{"compound": "the reaction Rh(acac)(cod)* → Rh(CH3C(O)CHC(CH2)O)(cod)* + H* on Rh(111) precovered with 5.1 H per nm²", "system": "1.57 nm² cell, acac: acetylacetonate, cod: 1,5-cyclooctadiene", "method": "harmonic transition-state theory on rev-vdW-DF2", "remark": "this method missed its lab check on clean surfaces' barriers; any barrier to entering the layer is left out; may be too fast, as any rise to the separated fragments isn't counted", "log10 of the reactive sticking probability at 300 °C, assuming no blocking by the layer": 0.0}
{"compound": "O atom elimination from SeO2(OH) upon gas-phase electron capture to leave the SeO(OH)⁻ anion", "method": "B2GP-PLYP-D3(BJ)//ωB97X-D3(BJ)", "remark": "not checked against measurements", "thermodynamic threshold energy at 0 K [eV]": 1.03}